DFT results

RPBE on r2SCAN geometries gives vacancy-mediated Zn diffusion in titanium carbide [Fm-3m] (on C's site, paired with a vacancy of C) (remark: not checked against measurements; activation energies built on it missed their lab check) a barrier to long-range 3D migration of 2.62 eV and a peak energy of the highest impurity–vacancy exchange step, measured from the most strongly bound impurity–vacancy pair of 1.52 eV.
r2SCAN meta-GGA gives Si migration by the vacancy mechanism in θ-Al2O3 [C2/m] (path: the lowest for long-range travel along one line, on Al's site, paired with a vacancy of Al, charge -2) (remark: not checked against measurements) a migration energy of 3.33 eV.
RPBE predicts that the La adatom on La-terminated C15 Al2La(331) (ideal cut, lowest-energy termination) (remark: the same calculation in r2SCAN missed its lab check on pure metals' adatoms; its lowest form is La on Al's site plus Al adatom; uses lower magnetic states in which it wasn't relaxed; this ideal face wouldn't be stable in equilibrium) has a barrier height for migration along the [-110] direction of 0.75 eV and a TS energy along [-110] relative to the unreconstructed defect of 0.73 eV.
GGA-PBEsol gives a Si vacancy (V(Si)) in Ru2Si [Pnma] (remark: the same calculation in r2SCAN missed its lab check on diffusion in compounds; its lowest form is Ru vacancy plus Ru on Si's site) an activation energy for migration along [100] of 2.82 eV, an Ea for diffusion ∥ a, including the formation energy, stoichiometric material at 300 °C of 5.23 eV, a saddle-point energy relative to the unreconstructed defect, along a of 2.30 eV, an Em along b of 1.97 eV, an E_f + Em for diffusion along [010], stoichiometric crystal at 300 °C of 4.38 eV and a diffusion barrier along [010] with the lowest metastable state along the pathway as the energy zero of 1.58 eV.